Compound & System & Functional & Remark & Result \\
\hline
the reaction OSiO* → SiO* + O* on Al-terminated Al3Ti(110) & - & r²SCAN+rVV10//rev-vdW-DF2 & not checked against measurements; the surface itself rearranges & reaction energy relative to isolated adsorbed species, without coadsorbate interactions -0.08 eV \\
decomposition of surface-bound CH3CH2CHC to surface-bound CH3CHCHC and hydrogen adatom on Rh(211) & - & r²SCAN+rVV10//rev-vdW-DF2 & not checked against measurements; the slab's lower magnetic state isn't used & reaction energy relative to isolated adsorbed species, without coadsorbate interactions -0.54 eV \\
the reaction Ti(NH3)F4* → Ti(NH3)F3* + F* on N/Ti-terminated TiN(100) & - & RPBE//rev-vdW-DF2 & this method puts whole depositions too far uphill & reaction energy relative to isolated adsorbed species, without coadsorbate interactions 1.04 eV \\
decomposition of surface-bound ZnF2 to surface-bound ZnF and fluorine adatom on W(110) & - & optB88-vdW//rev-vdW-DF2 & this method puts whole depositions too far uphill; an adsorbate has partly split & reaction energy relative to isolated adsorbed species, without coadsorbate interactions -0.23 eV \\
α-cristobalite SiO2(101) terminated by 4.9 non-geminal single silanol groups per nm² & reaction O-Ta(NMe2)4* + H → O-Ta(NMe2)3* + HNMe2 (ligand's removal by a hydrogen atom; following O-H* + Ta(NMe2)5 → O-Ta(NMe2)4* + HNMe2; the grafted Ta is bonded to one O of the surface), surface cell area 1.63 nm² & RPBE//r²SCAN+rVV10 & not checked against measurements; other bonds change too & overall reaction energy, from separated reactants to separated products -1.89 eV; E(adsorbed products) − E(separated reactants), before desorption -1.67 eV; desorption energy of the gas-phase product -0.23 eV \\
amorphous Si3N4 with 4.3 NH2 and 4.3 NH per nm² & reaction [C4H7O2]* + Hf(NMe2)4 → NMe2* + [C4H7O2]Hf(NMe2)3 (Hf(NMe2)4 = tetrakis(dimethylamido)hafnium) at a full inhibitor layer of butanoic acid (bound by nPrCOOH + NH2* → C4H7O2* + NH3; 4.3 per nm²), less one molecule per cell,, 1.16 nm² cell & optB88-vdW//r²SCAN+rVV10 & not checked against measurements; its edge-sharing tetrahedra may be unusually reactive; one patch of a glass that a learned potential made; the slab has a lower form & energy change of reaction from isolated reactants to adsorbed products -1.55 eV; energy of the separated products relative to the separated reactants -0.22 eV \\
*CHCHC(C)O + *O → *CCHC(C)O + *OH on Mo(321) & - & r²SCAN+rVV10//rev-vdW-DF2 & not checked against measurements & reaction energy relative to isolated adsorbed species, without coadsorbate interactions 0.44 eV \\
the reaction CH3CH* → CH3C* + H* on Mo/N-terminated β-Mo2N(001) & - & rev-vdW-DF2 & not checked against measurements & reaction energy relative to isolated adsorbed species, without coadsorbate interactions -0.64 eV \\
the reaction SiHN(C(CH3)(NCH(CH3)2))(CH(CH3)2)* → SiN(C(CH3)(NCH(CH3)2))(CH(CH3)2)* + H* on Co(0001) & - & r²SCAN+rVV10//rev-vdW-DF2 & not checked against measurements; its magnetic state may differ from rev-vdW-DF2's & reaction energy relative to isolated adsorbed species, without coadsorbate interactions -0.51 eV \\
the reaction EtCpH* → (EtCp)* + H* on Ru(0001) & EtCpH: 1-ethylcyclopentadiene & RPBE//rev-vdW-DF2 & not checked against measurements & reaction energy relative to isolated adsorbed species, without coadsorbate interactions -0.60 eV \\
adsorbate-free AlN(10-10) & etch step *NH2 + *NH → *N + NH3(g) (NH3 forming from NH2 and a neighbouring NH; once the site has reacted with 3 HCl), surface unit cell of 0.93 nm² & HSE06-D3(BJ)//r²SCAN+rVV10 & not checked against measurements; the initial surface may have a lower form & reaction energy with the separated products as the final state 4.61 eV; reaction energy with the products still adsorbed 2.90 eV \\
reaction AlH(iPr-amd)* → AlH* + iPr-amd* on Cu(111) & iPr-amd: N,N'-diisopropylacetamidinate & RPBE//rev-vdW-DF2 & this method puts whole depositions too far uphill & reaction energy relative to isolated adsorbed species, without coadsorbate interactions 2.02 eV \\
the reaction Ta(N(CH3)2)5* → Ta(N(CH3)2)4* + N(CH3)2* on N-terminated ε-TaN(10-11) & - & rev-vdW-DF2 & this method puts whole depositions too far uphill & reaction energy relative to isolated adsorbed species, without coadsorbate interactions -2.47 eV \\
tetragonal SrTiO3(001) exposing a bare TiO2 surface plane & etch step SF4(g) → F (on 1 Ti) + SF3 (on 1 O and 1 Ti) (SF4 breaking its S-F bond), surface unit cell of 1.21 nm² & rev-vdW-DF2//r²SCAN+rVV10 & not checked against measurements & E(product) − E(separated reactants) -1.71 eV \\
Si0.5Ge0.5(100)-(2×1) slab with every dimer atom bonded to a single F & etch step F(g) → F (on the site's own Si), with the surface's Si-Si parted (the first reaction of F• near the Si-Ge back bond of (*Ge)(*Si)SiF2; once the site has reacted with 1 F2), initial coordination shell of one Si at the site: 2 F at 1.59 and 1.59 Å, 1 Si at 2.34 Å, 1 Ge at 2.38 Å, supercell area 1.22 nm² & HSE06-D3(BJ)//r²SCAN+rVV10 & not checked against measurements; one random arrangement of the alloy & E(product) − E(separated reactants) -3.80 eV \\
clean Si(001)-2x1 & reaction 2 Sb (top layer) → Sb2(g) + a dimer vacancy (desorption of a group V dimer) at the two atoms of one dimer (bare Sb and bare Sb), surface cell area 2.36 nm² & HSE06-D3(BJ)//r²SCAN+rVV10 & not checked against measurements; its electronic state is in doubt & energy change of reaction, final state = separated products 6.42 eV \\
the reaction Ir(CH3CH(CH2)CH3)(CO)3* → Ir(CH3C(CH2)CH3)(CO)3* + H* on Al/Ir-terminated IrAl(110) & - & optB88-vdW//rev-vdW-DF2 & this method puts whole depositions too far uphill & reaction energy relative to isolated adsorbed species, without coadsorbate interactions -0.14 eV \\
AlH3Cl* + TaCl4* → TaHCl4* + AlH2Cl* on Al3Ta(110) (Al termination) & - & rev-vdW-DF2 & this method puts whole depositions too far uphill; the program warned about an electronic state & reaction energy relative to isolated adsorbed species, without coadsorbate interactions 0.20 eV \\
amorphous TiO2 surface with an OH density of 4.1 nm⁻² & reaction MoCl5 → MoCl4* + Cl* at a full inhibitor layer of acetylacetone (enol) (bound by Hacac + OH* → C5H7O2* + H2O; 2.0 per nm²), 1.46 nm² surface unit cell & rev-vdW-DF2//r²SCAN+rVV10 & not checked against measurements; in the adsorbed product the ligand only bridges to the surface; one patch of a glass that a learned potential made & energy change of reaction from isolated reactants to adsorbed products -1.18 eV \\
elementary step cyclo[C(CH3)(NCH3)N(CH3)SiH]* → cyclo[C(CH3)(NCH3)N(CH3)Si]* + H* on the Ir(111) surface & - & RPBE//rev-vdW-DF2 & not checked against measurements; a bond is so stretched that an adsorbate may be little more than its pieces & reaction energy relative to isolated adsorbed species, without coadsorbate interactions -0.72 eV \\
the reaction Co(NO)* → Co* + NO* on Co/Si-terminated CoSi(100) precovered with 15.4 Si per nm² & 1.17 nm² cell & optB88-vdW//rev-vdW-DF2 & this method puts whole depositions too far uphill; the surface itself rearranges; the layer rearranges into a higher form than its reference, and a lower one may exist & reaction energy relative to isolated adsorbed species, without coadsorbate interactions -0.97 eV \\
SiH3SiH2* → SiH3* + SiH2* on Si-terminated TaSi2(10-12) & - & RPBE//rev-vdW-DF2 & not checked against measurements & reaction energy relative to isolated adsorbed species, without coadsorbate interactions -0.31 eV \\
glassy Zn2SiO4 & reaction Si-O + H2O → Si-OH + H-O of one molecule with one Si-O bond, breaking one 1.59 Å bond picked to give a low-energy product, where the target Si has 4 bonds to O and the outgoing O has 1 to Si and 1 to Zn, meeting at 145° & rev-vdW-DF2 on r²SCAN+rVV10 geometries & the same calculation in r2SCAN+rVV10 missed its lab check on reaction energies; a learned potential made the glass; other bonds change too; the search is unsure in glasses with a metal; the molecule splits at another bond first & ΔrE relative to the infinitely separated molecule and glass, negative if exoergic -1.80 eV \\
amorphous Al2O3 with 7.2 OH per nm² & reaction O-H* + MoF6 → O-MoF5* + HF at a full inhibitor layer of ethanol (bound by EtOH + OH* → C2H5O* + H2O; 5.4 per nm²), 1.11 nm² cell & optB88-vdW//r²SCAN+rVV10 & not checked against measurements; one patch of a glass that a learned potential made; the slab has a lower form & energy of the separated products relative to the separated reactants -0.46 eV \\
conversion of Al(N(CH3)2)2* and RhF6* into Al(N(CH3)2)2F* and RhF5* on aluminum/rhodium-terminated RhAl(110) & - & rev-vdW-DF2 & this method puts whole depositions too far uphill & reaction energy relative to isolated adsorbed species, without coadsorbate interactions -4.14 eV \\
Si3H8(a) → SiH3SiH2SiH2(a) + H(a) step on the C49-TiSi2(021) slab terminated by Si (bulk cell with a < c < b) & - & RPBE//rev-vdW-DF2 & not checked against measurements; an adsorbate has partly split & reaction energy relative to isolated adsorbed species, without coadsorbate interactions -0.72 eV \\
reaction Rh(cyclo[CCHCHCHCH])(CO)2* → Rh(CO)2* + cyclo[CCHCHCHCH]* on Si-terminated MnP-type RhSi(011) (axes b < a < c) & - & r²SCAN+rVV10//rev-vdW-DF2 & this method puts whole depositions too far uphill & reaction energy relative to isolated adsorbed species, without coadsorbate interactions -0.30 eV \\
CH3OH* → CH2OH* + H* on the Si-terminated tetragonal MoSi2(112) surface & - & rev-vdW-DF2 & not checked against measurements & reaction energy relative to isolated adsorbed species, without coadsorbate interactions -0.35 eV \\
surface step cyclo[CH(SiCl3)CHCHCHCH]* → cyclo[CH(SiCl2)CHCHCHCH]* + Cl* on the Ni-terminated δ-Ni2Si(100) surface, axes b < a < c & - & optB88-vdW//rev-vdW-DF2 & not checked against measurements & reaction energy relative to isolated adsorbed species, without coadsorbate interactions -1.06 eV \\
the reaction CCC* → C2* + C* on Al/Sc-terminated Al3Sc(111) & - & r²SCAN+rVV10//rev-vdW-DF2 & not checked against measurements; an adsorbed atom has sunk below the surface; the surface itself rearranges & reaction energy relative to isolated adsorbed species, without coadsorbate interactions -0.61 eV \\
reaction CH3O* → CH3* + O* on Si-terminated ZrSi2(021) (axes c < a < b) & - & rev-vdW-DF2 & not checked against measurements & reaction energy relative to isolated adsorbed species, without coadsorbate interactions -1.37 eV \\
H-precovered Si(001)-(2×1), reaction site excepted, with one C atom as the nearest non-bonded top-layer neighbour of like type & reaction Ge2H6(g) → GeH3* + GeH3* (dissociative adsorption) at the two atoms of one dimer (bare Si and bare Si), surface cell area 2.36 nm² & r²SCAN+rVV10 & not checked against measurements; other bonds change too; the product isn't quite the equation's & energy of the product relative to the separated reactants -1.40 eV \\